First-principles data

Crystal & Case & Method & Remark & Result \\
\hline
a-InGaZnO (In:Ga:Zn = 2:1:2) & H atom (neighbours In at 1.91 Å (which has 4 O), In at 1.93 Å (5 O); nearest O at 2.64 and 2.80 Å) at an O vacancy holding one H (charge 0; as H on metal; the missing O was bonded to 3 In and 1 Ga; nearest metals Ga at 1.8 Å, In at 2.4 Å, In at 2.5 Å, In at 2.6 Å and Ga at 3.4 Å) & r²SCAN & not checked against measurements; a learned potential made the glass; it may ionize in a larger cell; this form is never the stable one in HSE06 & isotropic ¹H HFCC 95 MHz; A$_{min}$(¹H) (hyperfine principal value of smallest magnitude) 90.0 MHz; ¹H hyperfine coupling tensor principal component (intermediate in magnitude) 91.0 MHz; ¹H A-tensor principal value (largest by absolute value) 104 MHz \\
reduced-density amorphous InGaZnO$_4$ (ρ = 4.75 g cm⁻³) & H that isn't a hydroxyl's at an O vacancy holding two H (charge +1; with a neutral H atom or a hole on O) & LAK on r2SCAN geometries & not checked against measurements; a learned potential made the glass; such forms are almost never the stable ones; some sites aren't minima in HSE06; some sites ionize in HSE06 & ¹H isotropic hyperfine coupling a$_{iso}$ averaged over 4 sites 581 MHz; ¹H isotropic hyperfine coupling a$_{iso}$ (lowest of 4 sites) 17 MHz; maximum ¹H Fermi contact term among 4 sites 1086 MHz; SD (1σ) of ¹H a$_{iso}$ over 4 sites 563 MHz \\
a-GaZnO (Ga:Zn = 1:1) & H atom (neighbours Zn at 1.65 Å (which has 3 O), Zn at 1.73 Å (3 O); nearest O at 2.50 and 2.78 Å) at an O vacancy holding one H (charge 0; as H on metal; the missing O was bonded to 1 Ga and 3 Zn; nearest metals Zn at 1.7 Å, Zn at 2.0 Å, Ga at 2.2 Å, Zn at 2.3 Å and Ga at 3.3 Å) & r²SCAN & not checked against measurements; a learned potential made the glass; this form is never the stable one in HSE06 & isotropic ¹H HFCC 8.8 MHz; A$_{min}$(¹H) (hyperfine principal value of smallest magnitude) 7.5 MHz; ¹H hyperfine coupling tensor principal component (intermediate in magnitude) 8.3 MHz; ¹H A-tensor principal value (largest by absolute value) 10.6 MHz \\
a-InGaZnO (In:Ga:Zn = 5:1:6) & H atom (neighbours Zn at 1.75 Å (which has 3 O), Zn at 1.87 Å (4 O), In at 2.24 Å (3 O); nearest O at 2.48 and 2.60 Å) at an O vacancy holding one H (charge 0; as H on metal; the missing O was bonded to 2 In and 2 Zn; nearest metals Zn at 1.9 Å, Zn at 2.1 Å, In at 2.1 Å, In at 2.3 Å and In at 3.7 Å) & r²SCAN & not checked against measurements; a learned potential made the glass; this form is never the stable one in HSE06 & isotropic ¹H HFCC 324 MHz; A$_{min}$(¹H) (hyperfine principal value of smallest magnitude) 320 MHz; ¹H hyperfine coupling tensor principal component (intermediate in magnitude) 322 MHz; ¹H A-tensor principal value (largest by absolute value) 329 MHz \\
amorphous In-Ga-Zn oxide (In:Ga:Zn = 1:1:2) & H atom (neighbours Zn at 1.70 Å (which has 3 O), Zn at 1.86 Å (4 O); nearest O at 2.51 and 2.54 Å; H at 2.27 Å) with the most spin in its sphere at an O vacancy holding two H (charge +1; as two H on metals; the missing O was bonded to 1 Ga and 2 Zn; nearest metals Ga at 1.9 Å, Zn at 2.0 Å, Zn at 2.2 Å, Zn at 3.2 Å and Ga at 3.3 Å) & LAK on r2SCAN geometries & a learned potential made the glass; the structure isn't a minimum in HSE06; this form is never the stable one in HSE06 & isotropic ¹H HFCC 644 MHz; A$_{min}$(¹H) (hyperfine principal value of smallest magnitude) 642 MHz; ¹H hyperfine coupling tensor principal component (intermediate in magnitude) 643 MHz; ¹H A-tensor principal value (largest by absolute value) 648 MHz \\
a-GaZnO (Ga:Zn = 1:2) & H atom (neighbours Ga at 1.69 Å (which has 3 O), Zn at 1.71 Å (3 O); nearest O at 2.73 and 2.81 Å) at an O vacancy holding one H (charge 0; as H on metal; the missing O was bonded to 2 Ga and 1 Zn; nearest metals Zn at 1.6 Å, Ga at 1.8 Å, Zn at 3.0 Å, Ga at 3.0 Å and Zn at 3.4 Å) & HSE06 on r2SCAN geometries & not checked against measurements; a learned potential made the glass; this form is never the stable one in HSE06 & isotropic ¹H HFCC 1.7 MHz; A$_{min}$(¹H) (hyperfine principal value of smallest magnitude) 0.8 MHz; ¹H hyperfine coupling tensor principal component (intermediate in magnitude) 1.2 MHz; ¹H A-tensor principal value (largest by absolute value) 3.1 MHz \\
amorphous Ga$_2$O$_3$ (a-Ga$_2$O$_3$) & H atom (neighbours Ga at 1.69 Å (which has 4 O), Ga at 1.69 Å (3 O); nearest O at 2.52 and 2.60 Å) at an O vacancy holding one H (charge 0; as H on metal; the missing O was bonded to 3 Ga; nearest metals Ga at 1.7 Å, Ga at 2.0 Å, Ga at 2.2 Å, Ga at 3.0 Å and Ga at 3.4 Å) & HSE06 on r2SCAN geometries & not checked against measurements; a learned potential made the glass; this form is never the stable one in HSE06 & isotropic ¹H HFCC 111 MHz; A$_{min}$(¹H) (hyperfine principal value of smallest magnitude) 99.0 MHz; ¹H hyperfine coupling tensor principal component (intermediate in magnitude) 100 MHz; ¹H A-tensor principal value (largest by absolute value) 133 MHz \\
a-InZnO (In:Zn = 1:2) & H atom (neighbours Zn at 1.76 Å (which has 4 O), Zn at 1.77 Å (5 O); nearest O at 2.29 and 2.39 Å) with the most spin in its sphere at an O vacancy holding two H (charge +1; as two H on metals; the missing O was bonded to 2 In and 2 Zn; nearest metals Zn at 1.9 Å, In at 2.1 Å, In at 2.3 Å, Zn at 3.0 Å and Zn at 3.4 Å) & LAK on r2SCAN geometries & a learned potential made the glass; this form is never the stable one in HSE06 & isotropic ¹H HFCC 756 MHz; A$_{min}$(¹H) (hyperfine principal value of smallest magnitude) 754 MHz; ¹H hyperfine coupling tensor principal component (intermediate in magnitude) 756 MHz; ¹H A-tensor principal value (largest by absolute value) 757 MHz \\
a-GaZnO (Ga:Zn = 2:1) & H atom (neighbours Ga at 1.65 Å (which has 4 O), Ga at 1.79 Å (4 O); nearest O at 2.47 and 2.49 Å) at an O vacancy holding one H (charge 0; as H on metal; the missing O was bonded to 3 Ga; nearest metals Ga at 1.7 Å, Ga at 1.7 Å, Ga at 2.0 Å, Ga at 3.3 Å and Zn at 3.4 Å) & LAK on r2SCAN geometries & not checked against measurements; a learned potential made the glass; this form is never the stable one in HSE06 & isotropic ¹H HFCC 124 MHz; A$_{min}$(¹H) (hyperfine principal value of smallest magnitude) 116 MHz; ¹H hyperfine coupling tensor principal component (intermediate in magnitude) 119 MHz; ¹H A-tensor principal value (largest by absolute value) 137 MHz \\
a-InGaZnO (In:Ga:Zn = 1:2:1) & H atom (neighbours Zn at 1.64 Å (which has 3 O), Zn at 1.73 Å (3 O); nearest O at 2.76 and 2.88 Å) at an O vacancy holding one H (charge 0; as H on metal; the missing O was bonded to 1 In and 2 Zn; nearest metals Zn at 1.8 Å, Zn at 1.8 Å, In at 2.6 Å, Ga at 3.3 Å and Ga at 3.7 Å) & r²SCAN & not checked against measurements; a learned potential made the glass; this form is never the stable one in HSE06 & isotropic ¹H HFCC 40.7 MHz; A$_{min}$(¹H) (hyperfine principal value of smallest magnitude) 36.6 MHz; ¹H hyperfine coupling tensor principal component (intermediate in magnitude) 37.2 MHz; ¹H A-tensor principal value (largest by absolute value) 48.3 MHz \\
a-GaZnO (Ga:Zn = 5:1) & H atom (neighbours Ga at 2.02 Å (which has 4 O); nearest O at 1.88 and 2.27 Å) with the most spin in its sphere at interstitial H (charge 0; as H on metal; nearest metals Ga at 2.0 Å, Ga at 2.4 Å, Ga at 2.9 Å, Ga at 3.0 Å and Ga at 3.0 Å) & r²SCAN & a learned potential made the glass; this form is never the stable one in HSE06 & isotropic ¹H HFCC 1144 MHz; A$_{min}$(¹H) (hyperfine principal value of smallest magnitude) 1136 MHz; ¹H hyperfine coupling tensor principal component (intermediate in magnitude) 1144 MHz; ¹H A-tensor principal value (largest by absolute value) 1152 MHz \\
a-InGaZnO (In:Ga:Zn = 1:3:2) & H atom (neighbours Ga at 1.56 Å (which has 3 O), Ga at 1.95 Å (3 O); nearest O at 2.52 and 2.66 Å) at an O vacancy holding one H (charge 0; as H on metal; the missing O was bonded to 2 Ga and 1 Zn; nearest metals Ga at 1.7 Å, Zn at 1.9 Å, Ga at 1.9 Å, Ga at 2.9 Å and Zn at 3.5 Å) & HSE06 on r2SCAN geometries & not checked against measurements; a learned potential made the glass; this form is never the stable one in HSE06 & isotropic ¹H HFCC 102 MHz; A$_{min}$(¹H) (hyperfine principal value of smallest magnitude) 93.0 MHz; ¹H hyperfine coupling tensor principal component (intermediate in magnitude) 96.0 MHz; ¹H A-tensor principal value (largest by absolute value) 116 MHz \\